crystal	symmetry	theory	E_form [eV per atom]	experimental value
lanthanum zinc oxide (La4Zn3O9)	Pnma	r²SCAN+U	-2.94	-
HgZn2Si3As6	Pna21	DFT-r2SCAN	-0.19	-
Ba2La8Al2O3Te2	I4/mmm	r²SCAN+rVV10	-1.67	-
AgBSe2	I-42d	r²SCAN+rVV10	-0.13	-
potassium lanthanum oxide (KLa6O9)	R-3m	DFT-r2SCAN	-3.37	-
CaSb2Br2	P-3m1	vdW-DF3-opt2	-1.20	-
potassium molybdenum oxide (K7Mo3O13)	P-1	r²SCAN+U	-2.07	-
calcium zirconium oxide (CaZrO3)	R3c	DFT-HSE06	-3.42	CaZrO3 (Pnma): formation enthalpy -1766.9 kJ/mol (298 K)